DFT results

CH3CH2OH* → CH3CHOH* + H* on acac-precovered Ir(111) (3.1 acac/nm²) (1.61 nm² cell, acac: acetylacetonate) was studied in rev-vdW-DF2 (remark: the layer has a lower arrangement that the search missed; the search may have missed a lower arrangement of the layer), where its C-H separation at the saddle point for the dissociating bond equals 1.66 angstrom, its rigid-slab imaginary frequency at the first-order saddle point, given as a positive number equals 681 cm⁻¹, its net charge on the adsorbate at the saddle point (Bader partitioning) equals 0.11 e and its ZPE correction to the forward barrier equals -0.17 eV.
Within rev-vdW-DF2, CH3OH* → CH2OH* + H* on acac-precovered Rh(111) (1.9 acac/nm²) (1.57 nm² cell, acac: acetylacetonate) (remark: the barrier may be too high, as the path starts above the reactants' lowest state) is found to have a C-H separation at the saddle point for the dissociating bond of 1.55 angstrom, a rigid-slab imaginary frequency at the first-order saddle point, given as a positive number of 814 cm⁻¹, a net charge on the adsorbate at the saddle point (Bader partitioning) of 0.08 e and a ZPE correction to the forward barrier of -0.19 eV.
Within rev-vdW-DF2, CH2NH2(ads) → CHNH2(ads) + H(ads) on Al/Cu-terminated η2-CuAl(001) in the b < c < a axis setting (remark: a much lower path may exist) is found to have a C-H separation at the saddle point for the dissociating bond of 1.95 angstrom, a rigid-slab imaginary frequency at the first-order saddle point, given as a positive number of 394 cm⁻¹, a net charge on the adsorbate at the saddle point (Bader partitioning) of -0.85 e and a ZPE correction to the forward barrier of -0.19 eV.
the reaction (EtCp)* → cyclo[C(CHCH3)CHCHCHCH]* + H* on Al-terminated NiAl(100) was studied in rev-vdW-DF2, where its C-H separation at the saddle point for the dissociating bond equals 1.71 angstrom, its rigid-slab imaginary frequency at the first-order saddle point, given as a positive number equals 822 cm⁻¹, its net charge on the adsorbate at the saddle point (Bader partitioning) equals -2.79 e and its ZPE correction to the forward barrier equals -0.21 eV.